Simulation summary

Formula & Symmetry & System & Functional & Remark & ¹⁷O principal hyperfine coupling constant (smallest in magnitude) [MHz] & ¹⁷O principal hyperfine coupling constant (middle by magnitude) [MHz] & ¹⁷O HFC principal value A_ii (greatest in magnitude) [MHz] & Core correction A_1c to the ¹⁷O Fermi-contact hyperfine coupling [MHz] \\
\hline
α-aluminium oxide & R-3c, #167 & Pt_{Al}, charge -2, spin 1/2, about C1 symmetry, nucleus: O with 3 Al at 1.81 to 1.84 Å and 1 Pt at 2.01 Å, 2.01 Å from the atom with the most spin & HSE06 & this charge is never the stable one & 0.03 & 0.71 & -21.8 & 4.88 \\